First-principles data

When monoclinic Y$_6$GaSe$_5$ [C2/m] is calculated with r2SCAN meta-GGA, the interband ε2 (0.5 eV) is 20, the interband ε2 (0.75 eV) is 5.3, the interband ε2 (1 eV) is 3.3, the interband ε2 (1.25 eV) is 3.9, the interband ε2 (1.5 eV) is 7.6 and the interband ε2 (2 eV) is 6.3. When orthorhombic Sc$_5$HfIn$_6$ [Immm] is calculated with r2SCAN meta-GGA, the volume is 22.1 Å³ per atom. We ran r2SCAN meta-GGA on orthorhombic Li$_2$AgSnF$_8$ [Cmmm] and found that its electron effective mass is 43.00 electron masses. We ran r²SCAN+rVV10 on Sr2LaInSe4 [P2/m] and found that its theoretical band gap is 0.17 eV.